Task: estimate the B3LYP-D4/C-PCM result for the intermediate in the aqueous cleavage of the Sc-N bond of Sc(OH)F(H2O)-NHSc(OH)2(H2O) (a cluster model of ScN) by H2O2 (keeping its O-O bond) (3 further explicit waters, etchant at 1 mol/L, a path on which the metal first binds the new group; at this point: with the bond whole and a new group other than water on the metal).
Answer: Sc-N distance (bond to the leaving group) 2.197 Å

Task: estimate the B3LYP-D4/C-PCM result for the first TS of Sc-N cleavage (ScN cluster model Sc(OH)F(H₂O)-NHSc(OH)₂(H₂O), etching species F⁻, aqueous) (3 further explicit waters, etchant at 1 mol/L, a path on which the metal first binds the new group; at this point: Sc-F forms).
Answer: Sc-N distance (bond to the leaving group) 2.206 Å, magnitude of the imaginary frequency 120 cm-1, Sc-F distance (forming bond) 2.650 Å and angle between the forming bond and the bond to the leaving group 99 degrees

Q: What does ωB97X-D3(BJ) give for the product complex of the gas-phase ligand exchange Sc(N(CH3)2)3 + SiH2Cl2 → Sc(N(CH3)2)2Cl + SiH2ClN(CH3)2 (singlet)?
A: The Sc-N distance (bond that the reaction breaks) is 2.19 Å, the Sc-N Mayer bond order (bond that the reaction breaks) is 0.46, the Si-Cl distance (bond that the reaction breaks) is 4.37 Å, the Si-Cl Mayer bond order (bond that the reaction breaks) is 0.00, the Sc-Cl distance (bond that the reaction forms) is 2.34 Å and the Sc-Cl Mayer bond order (bond that the reaction forms) is 1.02.